Calculated properties

According to r2SCAN+rVV10, Na3N [R-3m] has an ωp,mid/ωp,min of 18.7.

At the r2SCAN+rVV10 level, MgIn2Te [P4/mmm] shows a flat-surface solar absorptance of 33 %, a plasmonic quality factor −ε1/ε2 at 633 nm of 0.09, a 633 nm reflectivity of 63 %, a visible light transmittance of a film 10 nm thick of 25 % and a reflectance difference between polarizations at 633 nm of 23 points.

According to r²SCAN, CoBe3 [P6_3/mmc] has a total magnetic moment per atom of 0.00 Bohr magnetons per atom.

At the HSE level, TlBiF4 [Immm] shows a calculated minimum vertical gap between the valence and conduction bands of 4.79 eV.

At the derived from a calculation of effective masses (r2SCAN on HSE06+D3's structure, without spin-orbit coupling) level, Cd5Zr2S4Cl10 [P-3m1] shows a r2SCAN mean in-plane electron effective mass me* of 0.64 m0.

According to GGA-PBE, SrSiP2 [I-42d] has a total magnetic moment per atom of 0.00 Bohr magnetons per atom.

According to r²SCAN, PbInSeBr [R3m] has a total magnetic moment per atom of 0.00 Bohr magnetons per atom.

According to r²SCAN, Sr2Pt [Fm-3m] has a lowest plasma energy ħω_p over all polarisations of 1.60 eV, a flat-surface solar absorptance of 43 %, a plasmonic quality factor −ε1/ε2 at 633 nm of 0.79, a 633 nm reflectivity of 68 % and a visible light transmittance of a film 10 nm thick of 46 %.

At the r2SCAN+rVV10 level, Ge2S3 [P-31m] shows an E_form of -0.35 eV atom⁻¹.

According to PBEsol, at 300 K with vibrations, ZrBeB [I4_1md] has a V(300 K) from PBEsol including phonons of 11.60 Å3/atom.

According to G₀W₀@r2SCAN (with r2SCAN's spin-orbit coupling added), RbNaO [P4/nmm] has a calculated G0W0+SOC direct band gap of 4.83 eV and a lowest direct bandgap relative to the fundamental bandgap (one-shot GW with spin-orbit interaction) of 0.14 eV.

According to r²SCAN, SrP3 [C2/m] has a D_calc of 3.34 g/cm3, an energy relative to competing phases of -34 meV per atom and a cohesive energy per atom of 3.77 eV atom⁻¹.

At the HSE level, HoCu3Br6 [R3] (remark: 4f levels left out) shows a calculated minimum vertical gap between the valence and conduction bands of 3.96 eV.

According to G₀W₀@r2SCAN (with r2SCAN's spin-orbit coupling added), calcium chloride iodide [P2_13] has a calculated G0W0+SOC direct band gap of 6.51 eV and a lowest direct bandgap relative to the fundamental bandgap (one-shot GW with spin-orbit interaction) of 0.00 eV.

At the GGA-PBEsol level, Sc2RuPt [Fm-3m] shows a lowest principal resistivity ρ_min at room temperature (phonon scattering only) of 3.65 uOhm cm, an electrical resistivity anisotropy ratio (max/min) of 1.00, a Ziman resistivity ρe-ph at T = 77 K of 0.53 uOhm cm, a temperature coefficient of resistivity (TCR) due to electron-phonon scattering at room temperature of 0.37 % per K, a Drude scattering time τ at room temperature of 75.9 fs and an unscreened plasma energy ħω_p calculated with the PBEsol functional of 4.21 eV.

At the r²SCAN level, NdOs2BeB [F222] shows an E_form of -0.20 eV atom⁻¹.

At the r2SCAN+rVV10 level, Sr2AgBiSe4 [Cmmm] shows a volume per atom of 27.7 Å3/atom.

According to r2SCAN, on the structure from r2SCAN, of the electrons alone, at long wavelengths, Bi2(CO3)2(SO4) [P-421m] has a r2SCAN refractive index of 1.733 and a Δn (r2SCAN) of 0.247.

At the PBEsol with the coupling to phonons level, LiRh2P [Fm-3m] shows a Sommerfeld coefficient of 3.79 mJ/(mol K²).

At the r²SCAN level, RbCu2TaS4 [Ama2] shows a calculated band gap of 2.29 eV.

At the r2SCAN+rVV10 level, InSiHS [P-3m1] shows an electron effective mass for density of states calculations of 0.50 m0, a m*e along the lightest axis of 0.26 m0, a maximum directional electron effective mass of 40.04 m0, an energy separation to the next conduction band at the CBM of 0.46 eV, a m*_DOS,h of 1.61 m0 and a hole effective mass in the lightest direction of 0.34 m0.

At the r2SCAN+rVV10 level, Li2BeSe2 [P-4m2] shows a lowest optic-mode frequency ω_opt,min of 116 1/cm, a maximum zone-center phonon frequency with LO-TO splitting of 578 1/cm and a total width of the hyperbolic bands of 207 1/cm.

At the r²SCAN level, Sc2BC2 [I4/mmm] shows a D_calc of 3.48 g/cm3, an energy relative to competing phases of -19 meV per atom and a DOS(EF) of 0.35 per eV per atom.

According to r²SCAN, MgAl4B [P6/mmm] has a volume per atom of 16.4 Å3/atom.

According to r2SCAN+rVV10, CsSnIBr2 [Pmc2_1] has a D_calc of 4.44 g/cm3 and a cohesive energy per atom of 2.99 eV atom⁻¹.

According to derived from r2SCAN and from Eliashberg theory (on PBEsol's linear response), ZrRuAs [P-62m] has a thermodynamic critical field μ₀H_c(T = 0 K) of 278 mT.

According to r2SCAN+rVV10, rubidium tin bromide [R3c] has a calculated Kane parameter Ep for the transition across the lowest direct bandgap of 4.31 eV.

At the r²SCAN level, RbVMoO6 [Cc] shows a static dielectric constant κ of 31.4.

At the r²SCAN level, La2Ir2In [P4/mbm] shows a calculated band gap of 0.00 eV.

At the HSE level, BaAc2Te4 [I-42d] shows a calculated minimum vertical gap between the valence and conduction bands of 2.21 eV and a calculated band gap in the presence of spin-orbit coupling of 1.86 eV.

At the r²SCAN level, Sm4Mn3Sb2O6 [I4/mmm] shows a D_calc of 7.18 g/cm3, an energy relative to competing phases of 65 meV per atom and a DOS(EF) of 0.21 per eV per atom.

According to GGA-PBEsol, Ti4MoTe4 [I4/m] has a total magnetic moment per atom of 0.00 Bohr magnetons per atom.